formula & case & functional & remark & work function with the adsorbate [eV] \\
\hline
clean Ir(111) & intact adsorbed BuSH, coverage 0.98 × 10¹⁴ cm⁻² & r²SCAN on r²SCAN+rVV10 geometries & - & 4.32 \\
clean Cu(111) & reacted I2 (split into 2 × I (on Cu)), coverage 1.14 × 10¹⁴ cm⁻² & r²SCAN on r²SCAN+rVV10 geometries & other products may be lower & 4.71 \\
bare, unpassivated (100) TiN & intact adsorbed H2O2, coverage 0.86 × 10¹⁴ cm⁻² & r²SCAN on r²SCAN+rVV10 geometries & at best metastable, as a reacted form is lower & 3.01 \\
bare, unpassivated (110) RuAl & adsorbed atomic Cl, coverage 1.00 × 10¹⁴ cm⁻² & r²SCAN on r²SCAN+rVV10 geometries & - & 4.82 \\
bare CoSi2(111), ending in a Si-Co-Si trilayer & intact adsorbed NH3, coverage 0.91 per nm² & r²SCAN on r²SCAN+rVV10 geometries & - & 4.18 \\
clean Ru(0001) & intact adsorbed GaMe3, coverage 0.99 × 10¹⁴ cm⁻² & r²SCAN on r²SCAN+rVV10 geometries & at best metastable, as a reacted form is lower & 4.19 \\
clean W(110) & adsorbed product of the step MoF6 → MoF5* + F*, coverage 0.88 × 10¹⁴ cm⁻² & r²SCAN on r²SCAN+rVV10 geometries & the product may have lower forms & 5.88 \\
clean Co(0001) & reacted MgCp2 (split into C5H5Mg (on Co) and C5H5 (on Co)), coverage 1.19 × 10¹⁴ cm⁻² & r²SCAN on r²SCAN+rVV10 geometries & other products may be lower & 4.24 \\
bare, unpassivated (110) NiAl & reacted GaCl3 (split into Cl2Ga (on Al and Ni) and Cl (on Al and Ni)), coverage 1.08 × 10¹⁴ cm⁻² & r²SCAN on r²SCAN+rVV10 geometries & other products may be lower & 5.26 \\
Mo(110), with half a layer of O in threefold hollows (2×1) & intact adsorbed (benzene)(1,3-cyclohexadiene)ruthenium, coverage 0.89 per nm² & r²SCAN on r²SCAN+rVV10 geometries & partly dissociated, with a bond stretched by over 18%; at best metastable, as a reacted form is lower & 3.92 \\
bare (010) surface of NiSi (space group Pnma, b < a and b < c) & reacted N2H4 (split into 2 × NH2 (on Si)), coverage 0.89 × 10¹⁴ cm⁻² & r²SCAN on r²SCAN+rVV10 geometries & the thin slab distorts; the surface is metastable, as it has a lower form; other products may be lower & 4.15 \\
pristine C54 TiSi2(001) & intact adsorbed HCl, coverage 0.64 × 10¹⁴ cm⁻² & r²SCAN on r²SCAN+rVV10 geometries & the thin slab distorts; the surface is metastable, as it has a lower form; at best metastable, as a reacted form is lower & 3.54 \\
clean Rh(111) & intact adsorbed Ta(NMe2)5, coverage 1.01 × 10¹⁴ cm⁻² & r²SCAN on r²SCAN+rVV10 geometries & at best metastable, as a reacted form is lower & 3.29 \\
clean Al(111) & adsorbed atomic N, coverage 0.91 × 10¹⁴ cm⁻² & r²SCAN on r²SCAN+rVV10 geometries & - & 4.19 \\
distorted, bare (100) slab of cubic TaN & intact adsorbed SiMe3Cl, coverage 0.65 × 10¹⁴ cm⁻² & r²SCAN on r²SCAN+rVV10 geometries & the thin slab distorts; the surface is metastable, as it has a lower form; at best metastable, as a reacted form is lower & 2.56 \\